Cd2STe (P3m1, no. 156), (0001) plane strained biaxially by +1.5%
functional: PET-OMAD-S (machine-learned potential)
mean atomic volume: 30 Å³/atom

Fe2Co2Ni (R3m)
functional: r2SCAN
magnetic moment: 1.9 Bohr magnetons per atom

GaInS2 (P-6m2, no. 187), at the lattice parameters of InGaSe2
functional: PBE+D3(BJ)
mean nearest-neighbour distance: 2.491 Å
mean bond length between the S site and its 3 nearest neighbours: 2.491 Å

Zn6S5Te (P3m1)
functional: MACE-MPA-0 (machine-learned potential)
formation energy from the elements: -0.7 eV per atom

GeO (Cmce, no. 64)
functional: rVV10
mean atomic volume: 16 Å³/atom

Ba2Fe7Cd3O14 (C2/m)
functional: PBE+U
formation energy from the elements: -1.6 eV per atom

CoAg (Cmmm)
functional: PBE
mean atomic volume: 15 Å³/atom

AlBNAs (P3m1, no. 156)
functional: LDA
mean atomic volume: 12 Å³/atom